m-HfO₂, H-C pair (Hᵢ–C_O), charge -1, on the O site with 4 Hf at 2.14 to 2.25 Å, atom: O with 4 Hf at 2.12 to 2.33 Å and 1 C at 2.65 Å, 2.6 Å from the defect / PBEsol ΔSCF on r2SCAN geometries (remark: such values missed their lab check) / core-level O 1s binding-energy shift (relative to the same site in the perfect crystal): -0.43 eV / core-level O 1s binding-energy shift (relative to the mean over O's sites in the perfect crystal): -0.19 eV
amorphous InGaZnO₄ (a-InGaZnO₄), O atom (neighbours Ga at 1.93 Å (which has 4 O), Zn at 2.04 Å (4 O), In at 2.07 Å (5 O), In at 2.45 Å (3 O); 3.47 Å from the defect) at an O vacancy holding one H (charge -1; as H on metal; the missing O was bonded to 1 Ga and 2 Zn; nearest metals Ga at 1.8 Å, Zn at 2.1 Å, In at 2.5 Å, Zn at 3.0 Å and Zn at 3.4 Å) / HSE06 ΔSCF on r2SCAN geometries (remark: not checked against measurements; a learned potential made the glass; metals trap two of the electrons, and in HSE06 such forms are almost never as stable as charge +1; includes a lasting rearrangement of the glass; without the cell's charged background, about 0.2 eV higher per unit of positive charge) / core-level O 1s binding-energy shift (relative to its element's mean in the defect-free film): 0.93 eV
Al₂O₃ on In₀.₅Ga₀.₅As(001) (cation-term.), O atom (bonded to 3 Al at 1.76 to 1.95 Å; 5.8 Å into the amorphous Al2O3 from the interface) in a stack / r2SCAN ΔSCF on HSE06 geometries (remark: atoms' shifts narrowly missed their lab check; one small model of the interface; the alloy is an ordered stand-in) / core-level O 1s binding-energy shift (relative to the mean line inside the amorphous Al2O3): -0.07 eV
amorphous HfO₂/amorphous InGaZnO₄ heterostructure, O atom (bonded to 1 H at 0.99 Å, 1 Zn at 1.99 Å and 1 Hf at 2.10 Å; bonded to the added H; 0.7 Å into the amorphous InGaZnO4 from the interface) at an O vacancy with added H (charge +3; 0.2 Å into the amorphous InGaZnO4 from the interface) in a stack / PBEsol ΔSCF on HSE06 geometries (remark: atoms' shifts narrowly missed their lab check; one small model of the interface; includes a wider rearrangement of the stack; atoms move off their sites; the passivant doesn't stay bonded at the defect) / core-level O 1s binding-energy shift (relative to the mean line inside the amorphous InGaZnO4 without the defect): 0.66 eV / initial-state part of the O 1s shift (relative to the mean line inside the amorphous InGaZnO4 without the defect): -0.01 eV / final-state (screening) part of the O 1s shift (relative to the mean line inside the amorphous InGaZnO4 without the defect): 0.67 eV
clean Co(0001) surface, O atom (bonded to O, and to 2 Co of the surface) of intact adsorbed O2, adsorbed at a surface density of 1.19 × 10¹⁴ per cm² / PBEsol ΔSCF on r2SCAN+rVV10 geometries (remark: not checked against measurements; at best metastable, as a reacted form is lower) / core-level O 1s binding-energy shift (relative to O bonded to 2 H in gaseous H2O, after adding the adsorbate-free surface's work function): -3.74 eV
bare CoSi2(111), ending in a Si-Co-Si trilayer, O atom (bonded to C, and to Si of the surface) of intact adsorbed COS, coverage 0.91 per nm² / PBEsol ΔSCF on r2SCAN+rVV10 geometries (remark: not checked against measurements; at best metastable, as a reacted form is lower) / core-level O 1s binding-energy shift (relative to O bonded to C in gaseous COS, after adding the adsorbate-free surface's work function): -3.50 eV
clean hexagonal La₂O₃(0001), surface O atom (bonded to 5 La; 2.0 Å below the adsorbate-free surface's top heavy atom) beside the adsorbed product of the step HfCl4 → HfCl3* + Cl*, adsorbed at a surface density of 0.83 × 10¹⁴ per cm² / PBEsol ΔSCF on r2SCAN+rVV10 geometries (remark: its lab check passed, but had no case like this; the substrate's O line converged slowly; the product may have lower forms; a little less sure, as it converged slowly) / core-level O 1s binding-energy shift (relative to the substrate's own line): -0.21 eV
a-Al₂O₃/bixbyite In₂O₃(001), O atom (bonded to 4 In at 2.15 to 2.22 Å; 4.2 Å from the defect's centre; 2.7 Å into the bixbyite In2O3 from the interface) at an O vacancy with added 2 F (charge 0; 0.8 Å into the amorphous Al2O3 from the interface) in a stack / r2SCAN ΔSCF on HSE06 geometries (remark: atoms' shifts narrowly missed their lab check; one small model of the interface; includes a wider rearrangement of the stack) / core-level O 1s binding-energy shift (relative to the same atom without the defect): 0.42 eV
bare β-Si3N4(0001), O atom (in C2H3O; bonded to C, and to Si of the surface) of reacted acetic acid (split into C2H3O (on N and Si) and OH (on Si)), coverage 0.67 per nm² / r2SCAN ΔSCF on r2SCAN+rVV10 geometries (remark: not checked against measurements; the surface is metastable, as it has a lower form; other products may be lower; less sure, as electrons probably drifted into a level that the hole pulls down) / core-level O 1s binding-energy shift (relative to O bonded to C in gaseous AcOH): 0.79 eV / final-state (screening) part of the O 1s shift (relative to O bonded to C in gaseous AcOH): -1.93 eV
baddeleyite (ZrO₂), Ti at the Zr position, charge 0, atom: O with 3 Zr at 2.13 to 2.22 Å and 1 Ti at 2.33 Å, 2.3 Å from the defect / r2SCAN ΔSCF (remark: such values missed their lab check) / core-level O 1s binding-energy shift (relative to the same site in the perfect crystal): -0.23 eV / core-level O 1s binding-energy shift (relative to the mean over O's sites in the perfect crystal): -0.01 eV / initial-state part of the O 1s shift (relative to the same site in the perfect crystal): -0.15 eV / final-state (screening) part of the O 1s shift (relative to the same site in the perfect crystal): -0.08 eV
tetragonal rutile SnO₂, vacancy-Ta pair (V_Sn–Ta_Sn), charge -3, atom: O with 2 Sn at 1.92 to 1.95 Å, 2.2 Å from the defect / r2SCAN ΔSCF (remark: such values missed their lab check) / core-level O 1s binding-energy shift (relative to the perfect crystal): -2.60 eV / initial-state part of the O 1s shift (relative to the perfect crystal): -2.66 eV / final-state (screening) part of the O 1s shift (relative to the perfect crystal): 0.06 eV
a-InGaZnO (In:Ga:Zn = 2:1:2), O atom (neighbours Zn at 1.96 Å (which has 4 O), Zn at 2.06 Å (5 O), In at 2.11 Å (4 O), In at 2.17 Å (6 O)), non-defective cell, melt-quench realization 1 / HSE06 ΔSCF on r2SCAN geometries (remark: not checked against measurements; a learned potential made the glass) / core-level O 1s binding-energy shift (relative to its element's mean in the defect-free film): 0.33 eV
TiN(111) slab capped by a complete O plane in place of the next N plane, with one O–H bond per three capping O atoms, O atom (bonded to 3 Ti of the surface) of reacted O3 (split into O (on Ti) and O2 (on Ti)), adsorbed at a surface density of 1.08 × 10¹⁴ per cm² / RPBE ΔSCF on r2SCAN+rVV10 geometries (remark: not checked against measurements; an idealized termination; other products may be lower) / core-level O 1s binding-energy shift (relative to O bonded to O in gaseous O3, after adding the adsorbate-free surface's work function): -7.73 eV
clean NiSi(010) surface (indexed in Pnma with b as the shortest axis), O atom (bonded to N, and to Si of the surface) of intact adsorbed NO, adsorbed at a surface density of 0.89 × 10¹⁴ per cm² / RPBE ΔSCF on r2SCAN+rVV10 geometries (remark: not checked against measurements; the thin slab distorts; the surface is metastable, as it has a lower form; at best metastable, as a reacted form is lower) / core-level O 1s binding-energy shift (relative to O bonded to 2 H in gaseous H2O, after adding the adsorbate-free surface's work function): -4.28 eV
a-InGaZnO (In:Ga:Zn = 3:1:1), O atom (of a hydroxyl; neighbours In at 2.20 Å (which has 6 O), In at 2.24 Å (6 O); H at 0.970 Å; 0.97 Å from the defect) at interstitial H (charge -1; as a hydroxyl; nearest metals In at 2.6 Å, In at 2.6 Å, In at 3.2 Å, Ga at 3.3 Å and Zn at 3.7 Å) / r2SCAN ΔSCF (remark: a learned potential made the glass; metals trap two of the electrons, and in HSE06 such forms are almost never as stable as charge +1; without the cell's charged background, about 0.2 eV higher per unit of positive charge) / core-level O 1s binding-energy shift (relative to its element's mean in the defect-free film): 1.49 eV
SiO2 on the polar faces of 4H-SiC (model 4), O atom (bonded to 1 H at 1.00 Å and 2 Si at 1.75 to 1.78 Å; bonded to the added H; 0.9 Å into the amorphous SiO2 from the interface at the Si face (0001) of 4H-SiC) at a regular C-C bond with added H (charge +1; 0.2 Å into the 4H-SiC from the interface at the Si face (0001) of 4H-SiC) in a stack / HSE06 ΔSCF (remark: atoms' shifts narrowly missed their lab check; one small model of the interface; the passivant doesn't stay bonded at the defect) / core-level O 1s binding-energy shift (relative to the same atom without the defect): 3.19 eV
clean Mo(110) surface, O atom (in C8H10O2Ru; bonded to C, and to 2 Mo of the surface; one of 2 alike) of the adsorbed product of the step Ru(dmbd)(CO)3 → Ru(dmbd)(CO)2* + CO* (dmbd = 2,3-dimethylbutadiene), adsorbed at a surface density of 0.89 × 10¹⁴ per cm² / RPBE ΔSCF on r2SCAN+rVV10 geometries (remark: not checked against measurements; the product may have lower forms) / core-level O 1s binding-energy shift (relative to O bonded to C in gaseous Ru(dmbd)(CO)3, after adding the adsorbate-free surface's work function): -3.26 eV
rhombohedral LaAlO3 (space group R-3c), vacancy of O, charge 0, atom: O with 2 Al at 1.90 to 1.92 Å and 4 La at 2.55 to 2.80 Å, 2.7 Å from the defect / PBEsol ΔSCF on r2SCAN geometries (remark: such values missed their lab check) / core-level O 1s binding-energy shift (relative to the perfect crystal): 0.04 eV
amorphous Ga-Zn oxide (Ga:Zn = 5:1), O atom (neighbours Ga at 1.78 Å (which has 4 O), Ga at 1.79 Å (5 O); 2.93 Å from the defect) at an O vacancy (charge 0; the missing O was bonded to 3 Ga; nearest metals Ga at 1.4 Å, Ga at 1.5 Å, Ga at 2.1 Å, Ga at 3.2 Å and Ga at 3.3 Å) / r2SCAN ΔSCF (remark: not checked against measurements; a learned potential made the glass) / core-level O 1s binding-energy shift (relative to its element's mean in the defect-free film): -1.32 eV
a-InGaZnO (In:Ga:Zn = 10:1:1), O atom (of a hydroxyl; neighbours In at 2.24 Å (which has 6 O), In at 2.28 Å (6 O), In at 2.36 Å (6 O); H at 0.974 Å; 0.97 Å from the defect) at interstitial H (charge +1; as a hydroxyl; nearest metals In at 2.5 Å, In at 2.6 Å, In at 2.7 Å, In at 2.9 Å and In at 3.1 Å) / HSE06 ΔSCF on r2SCAN geometries (remark: a learned potential made the glass; includes a lasting rearrangement of the glass; without the cell's charged background, about 0.2 eV higher per unit of positive charge) / core-level O 1s binding-energy shift (relative to its element's mean in the defect-free film): 1.98 eV
amorphous Ga₂O₃ (a-Ga₂O₃), random atom, pristine / r2SCAN ΔSCF (remark: not checked against measurements; a learned potential made the glass) / core-level O 1s binding-energy shift (relative to its element's mean in the defect-free film, mean over 32 sites): -0.02 eV / core-level O 1s binding-energy shift (relative to its element's mean in the defect-free film, lowest of 32 sites): -1.10 eV / core-level O 1s binding-energy shift (relative to its element's mean in the defect-free film, highest of 32 sites): 0.55 eV / scatter (1σ) of the core-level O 1s binding-energy shift (over 32 sites): 0.41 eV / core-level O 1s binding-energy shift (relative to its element's mean in the defect-free film, mean over the 28 sites where it's bonded to 3 Ga): -0.02 eV / core-level O 1s binding-energy shift (relative to its element's mean in the defect-free film, mean over the 4 sites where it's bonded to 4 Ga): -0.02 eV
monoclinic HfO₂(001)/amorphous SiO₂ stack, O atom (bonded to 3 Hf at 2.04 to 2.13 Å; 2.6 Å from the defect's centre; 4.5 Å into the monoclinic HfO2 from the interface) at interstitial H (charge -1; 4.5 Å into the monoclinic HfO2 from the interface) in a stack / HSE06 ΔSCF (remark: atoms' shifts narrowly missed their lab check; one small model of the interface) / core-level O 1s binding-energy shift (relative to the mean line inside the monoclinic HfO2 without the defect): -0.46 eV
clean Ru(0001) surface, O atom (in C5H7CuO2; bonded to C, and to Ru of the surface) of the adsorbed product of the step Cu(acac)2 → Cu(acac)* + acac*, adsorbed at a surface density of 0.99 × 10¹⁴ per cm² / r2SCAN ΔSCF on r2SCAN+rVV10 geometries (remark: not checked against measurements; the product may have lower forms) / core-level O 1s binding-energy shift (relative to O bonded to 2 H in gaseous H2O, after adding the adsorbate-free surface's work function): -4.08 eV / initial-state part of the O 1s shift (relative to O bonded to 2 H in gaseous H2O, after adding the adsorbate-free surface's work function): 1.16 eV / final-state (screening) part of the O 1s shift (relative to O bonded to 2 H in gaseous H2O, after adding the adsorbate-free surface's work function): -5.24 eV
amorphous SiO2 with 4.1 Si-CH3 per nm², O atom (in CH2O2; bonded to H and C) of reacted HCOOH (turned into C2H5O2 (with CH3 from the slab, on Si)), coverage 0.69 per nm² / HSE06 ΔSCF on r2SCAN+rVV10 geometries (remark: not checked against measurements; one small patch, and a learned potential made the glass; other products may be lower) / core-level O 1s binding-energy shift (relative to O bonded to H and C in gaseous HCOOH): -2.58 eV